alpha-quartz silicon dioxide, carbon-potassium pair (C_{O}–K_{i}), charge +1, spin 1, about C1 symmetry, nucleus: Si with 3 O at 1.61 to 1.63 Å and 1 C at 1.82 Å, 1.82 Å from the atom with the most spin
functional: DFT-HSE06
remark: the isotropic part lacks core polarization
principal ²⁹Si hyperfine value (smallest in size): 29.8 MHz
principal ²⁹Si hyperfine value (middle in size): 32.8 MHz
principal ²⁹Si hyperfine value (largest in size): 36.3 MHz

silicon, bismuth-tellurium pair (Bi_{Si}–Te_{Si}), charge 0, spin 1/2, about C3v symmetry, nucleus: Si with 4 Si at 2.35 to 2.36 Å, 5.72 Å from the atom with the most spin, mean of 6 alike
functional: DFT-HSE06
remark: probably depends on the cell's size; the isotropic part lacks core polarization
principal ²⁹Si hyperfine value (smallest in size): -21.2 MHz
principal ²⁹Si hyperfine value (middle in size): -21.2 MHz
principal ²⁹Si hyperfine value (largest in size): -22.2 MHz

β-silicon nitride, iridium interstitial defect (Ir_{i}), charge +2, spin 1/2, about Ci symmetry, nucleus: Si with 4 N at 1.71 to 1.78 Å, 2.8 Å from the atom with the most spin, mean of 2 alike
functional: DFT-HSE06
remark: the isotropic part lacks core polarization
principal ²⁹Si hyperfine value (smallest in size): 0.02 MHz
principal ²⁹Si hyperfine value (middle in size): 0.23 MHz
principal ²⁹Si hyperfine value (largest in size): -1.82 MHz

disilicon dinitride oxide in Cmc21, no. 36, carbon-nitrogen pair (C_{N}–N_{O}), charge -1, spin 1/2, about C1 symmetry, nucleus: Si with 4 N at 1.62 to 1.77 Å, 4.38 Å from the atom with the most spin
functional: DFT-HSE06
remark: the isotropic part lacks core polarization
principal ²⁹Si hyperfine value (smallest in size): -22.7 MHz
principal ²⁹Si hyperfine value (middle in size): -22.8 MHz
principal ²⁹Si hyperfine value (largest in size): -30.2 MHz